{"formula": "NbAl3", "sg": "I4/mmm, No. 139", "case": "D0₂₂-type, tensile strain along [001] with all other stress components relaxed", "xc": "r²SCAN", "remark": "not checked against measurements; approximate; only a few wavevectors were tested", "true stress at the onset of the first instability (soft phonon mode) [GPa]": 29.5, "tensile ε_eng at instability onset [%]": 16.3}
{"formula": "VC", "sg": "Fm-3m", "case": "in tension along [111], other stresses relaxed", "xc": "r²SCAN", "remark": "not checked against measurements; run without spin, though a magnetic state lies lower at the highest stress; approximate; only a few wavevectors were tested", "true stress at the onset of the first instability (soft phonon mode) [GPa]": 44.4, "tensile ε_eng at instability onset [%]": 9.6}
{"formula": "Al3Sc", "sg": "Pm-3m, No. 221", "case": "L1₂ structure, superimposed hydrostatic tension of 2 GPa, [100] tension, other stresses relaxed, stress and strain relative to the dilated cell", "xc": "r²SCAN", "remark": "not checked against measurements; approximate; only a few wavevectors were tested", "ideal strength (true stress, limited by elastic instability) [GPa]": 13.7, "tensile ε_eng at instability onset [%]": 12.2}
{"formula": "LiF", "sg": "Fm-3m", "case": "in shear on (111) along [11-2], other stresses relaxed", "xc": "r²SCAN", "remark": "not checked against measurements; approximate; only a few wavevectors were tested", "true stress at the onset of the first instability (soft phonon mode) [GPa]": 8.90, "γ_eng at first instability [%]": 17.9}
{"formula": "SnO2", "sg": "P4_2/mnm, No. 136", "case": "rutile-type structure, uniaxial tension along [001], other stresses relaxed", "xc": "r²SCAN", "remark": "not checked against measurements; approximate; only a few wavevectors were tested", "true stress at the onset of the first instability (soft phonon mode) [GPa]": 34.4, "tensile ε_eng at instability onset [%]": 20.3}
{"formula": "Co", "sg": "P63/mmc", "case": "under a constant hydrostatic pressure of 4 GPa, in tension along [0001], other stresses relaxed, stress and strain counted from the hydrostatic state", "xc": "GGA-PBEsol", "remark": "not checked against measurements; approximate; only a few wavevectors were tested", "true stress at the onset of the first instability (soft phonon mode) [GPa]": 33.0, "tensile ε_eng at instability onset [%]": 10.8}
{"formula": "CoFe", "sg": "Pm-3m, No. 221", "case": "shear plane (110), shear direction [001], remaining stresses zero", "xc": "GGA-PBEsol", "remark": "not checked against measurements; approximate; only a few wavevectors were tested", "true stress at the onset of the first instability (soft phonon mode) [GPa]": 19.3, "γ_eng at first instability [%]": 18.2}
{"formula": "TaAl3", "sg": "I4/mmm", "case": "D022 structure, under a constant hydrostatic pressure of 4 GPa, in tension along [001], other stresses relaxed, stress and strain counted from the hydrostatic state", "xc": "r²SCAN", "remark": "not checked against measurements; approximate; only a few wavevectors were tested", "true stress at the onset of the first instability (soft phonon mode) [GPa]": 33.4, "tensile ε_eng at instability onset [%]": 16.4}